Simulation summary

| Formula | Method | Calculated least direct gap [eV] | experiment |
|---|---|---|---|
| rutile-type NiF₂ | vdW-DF3-opt2 | 1.25 | band gap 9.0 eV |